At the PBEsol level, a neutral vacant rubidium site (Va_{Rb}) in rhombohedral Cl₆In₂RbSc in R3 (40 atoms per supercell, pure elements as reference) shows a formation enthalpy of 3.29 eV.